Computed values

With mBJ, we obtain for post-perovskite MgGeO3 (Cmcm) a hole mass (harmonic mean over directions) of 1.769 m_e.
Calculations on As1 Cs2 Cu3 K1 P1 (R3m, #160) with PBEsol yield a hole mass (harmonic mean over directions) of 1.296 m_e.
With vdW-DF2, we obtain for HfTiFe3As2 (R3m) (2 + 2 superlattice) a hole mass (harmonic mean over directions) of 0.505 m_e.
Calculations on Ca2 Cu2 La1 Sc1 Se6 (P-1, #2) (superlattice with a 2 + 2 repeat) with r2SCAN (remark: doubtful) yield a hole mass (harmonic mean over directions) of 0.906 m_e.
Calculations on As1 B2 P1 (P-4m2, #115) (superlattice with a 3 + 3 repeat) with mBJ yield a hole mass (harmonic mean over directions) of 0.305 m_e and a median energy of the optical transitions of 6.496 eV.
Calculations on ordered Si0.5Ge0.5O2 (P2221, #17) (superlattice with a 2 + 2 repeat) with PBEsol (remark: doubtful) yield a hole mass (harmonic mean over directions) of 3.606 m_e.
Calculations on Al2 La1 O6 Y1 (P4/mmm, #123) (superlattice with a 1 + 1 repeat) with PBEsol (remark: doubtful) yield a hole mass (harmonic mean over directions) of 0.836 m_e.
With PBEsol, we obtain for Al1 Ga1 Re2 Si2 (P4mm, #99) (superlattice with a 1 + 1 repeat) (remark: doubtful: the gap is so narrow that the bands may be inverted) a hole mass (harmonic mean over directions) of 0.246 m_e.
With PBEsol, we obtain for Al1 Nb1 O4 (Fd-3m, #227) a hole mass (harmonic mean over directions) of 1.704 m_e.
With LDA, we obtain for Ag1 Cd1 Rb1 Se2 (I-4m2, #119) (remark: doubtful) a hole mass (harmonic mean over directions) of 1.423 m_e.
Calculations on In2SeS (Pmn21) (2 + 2 superlattice) with r2SCAN yield a hole mass (harmonic mean over directions) of 0.617 m_e and a median energy of the optical transitions of 4.173 eV.
With TASK, we obtain for Ba1 H2 In2 Sn2 Sr1 (Pc, #7) (superlattice with a 2 + 2 repeat) a hole mass (harmonic mean over directions) of 0.095 m_e.